Calculated properties

## vacuum-separated ZrO2 (101) slab containing 6 cation planes and constructed from the tetragonal structure (space group P42/nmc), Miller indices on a 3.6 × 3.6 × 5.2 Å lattice, bare, 1 Hf dopant(s) on Zr sites per 45 Å², dopants in the first cation plane
r2SCAN+rVV10 results
remark: not checked against measurements
solution energy (taking up monoclinic HfO2 and giving off monoclinic ZrO2): 0.185 eV per Hf
change in vacuum-level offset upon doping (face nearer the dopants minus far face): 0.05 eV